Simulation summary

A N vacancy paired with N-site O (VN–ON) in β-Si₃N₄ (P6₃/m) (defect charge -1, electron spin 1/2, sites N (CN 3, ⟨N–Si⟩ = 1.73 Å) and N (CN 3, ⟨N–Si⟩ = 1.74 Å), point symmetry close to Cs) was studied in hybrid DFT (HSE06), where its summed spin population Σρ(N) equals 0.24 electrons, its summed spin population Σρ(O) equals 0.03 electrons and its summed spin population Σρ(Si) equals 0.73 electrons.
A N interstitial defect paired with Sn on a lattice site (Nᵢ–Sn_{Si}) in Si (0 charge state, S = 1/2, symmetry close to Cs) was studied in PBEsol on HSE06 geometries (remark: sensitive to the k-mesh), where its summed spin population Σρ(N) equals 0.01 electrons, its summed spin population Σρ(Si) equals 0.96 electrons and its summed spin population Σρ(Sn) equals 0.03 electrons.
Within r2SCAN on HSE06 geometries, N on O's site next to a vacancy of Zn in wurtzite ZnO (P63mc) (charge -2, spin 1/2, about Cs symmetry) is found to have a summed spin population Σρ(N) of 0.88 electrons, a summed spin population Σρ(O) of 0.07 electrons and a summed spin population Σρ(Zn) of 0.05 electrons.
An O-on-N antisite defect (ON) in sinoite (Si₂N₂O) (defect charge 0, electron spin 1/2, point symmetry ~C1) was studied in hybrid DFT (HSE06) (remark: this charge is never the stable one), where its summed spin population Σρ(N) equals 0.21 electrons, its summed spin population Σρ(O) equals 0.14 electrons and its summed spin population Σρ(Si) equals 0.65 electrons.
N on O's site next to N on O's site in α-quartz SiO2 (P3221) (charge -1, spin 1/2, about C1 symmetry) was studied in PBEsol on HSE06 geometries (remark: HSE06, which gave the structure, may spread the hole too far), where its summed spin population Σρ(N) equals 0.90 electrons, its summed spin population Σρ(O) equals 0.07 electrons and its summed spin population Σρ(Si) equals 0.03 electrons.
Within r2SCAN on HSE06 geometries, O-site N (NO) in anatase TiO₂ (q = 0, S = 1/2, approximately C_2v symmetry) (remark: this charge is never the stable one) is found to have a summed spin population Σρ(N) of 0.81 electrons, a summed spin population Σρ(O) of 0.23 electrons and a summed spin population Σρ(Ti) of -0.04 electrons.
O-site N (NO) in ZrSiO₄ (I4₁/amd) (0 charge state, S = 1/2, symmetry close to Cs) was studied in DD-PBE0 on HSE06 geometries, where its summed spin population Σρ(N) equals 0.87 electrons, its summed spin population Σρ(O) equals 0.13 electrons, its summed spin population Σρ(Si) equals 0.01 electrons and its summed spin population Σρ(Zr) equals -0.01 electrons.